r²SCAN run on WTi₂CoN₅ (P1̄, #2) finished: energy of formation = -0.93 eV/atom
r²SCAN run on Mo₃N₄ (P2₁/c, #14) finished: density = 7.52 g/cm³, cohesive energy = 5.64 eV/atom, states at Fermi level = 0.06 per eV per atom
r²SCAN+U run on AgMoO₅P (C2/c, #15) (remark: not an altermagnet) finished: spin polarisation of a current along its best direction = 0.00 %, largest altermagnetic splitting = 0.00 eV, mean altermagnetic splitting = 0.000 eV
r²SCAN+rVV10 run on SiTeSe (C2/m, #12) finished: net moment = 0.00 μB/atom
r²SCAN run on ZrCaSe₃ (C2/m, #12) finished: net moment = 0.00 μB/atom
r²SCAN run on Sn₅AuGe (P3m1, #156) finished: energy of formation = 0.00 eV/atom
r²SCAN run on SnZnK₂ (Cmcm, #63) finished: calculated band gap = 0.43 eV
r²SCAN+rVV10 run on SrI2 (P-3m1) finished: bulk modulus = 12 GPa